Computed values

At the r2SCAN on HSE06 geometries level, the complex formed by Ti substituting for Hf and Ba substituting for Hf in monoclinic HfO<sub>2</sub> (space group P2<sub>1</sub>/c) (charge -3, spin 1/2, about C1 symmetry, nucleus: Hf with 7 O at 2.03 to 2.26 Å, 3.34 Å from the atom with the most spin) (remark: hardly checked against measurements for such a metal; the isotropic part lacks core polarization) shows a ¹⁷⁷Hf isotropic hyperfine parameter a<sub>iso</sub> of 5.81 MHz and a ¹⁷⁷Hf dipolar HFC A<sub>dip</sub> (A∥ = A<sub>iso</sub> + 2A_dip) of 0.33 MHz.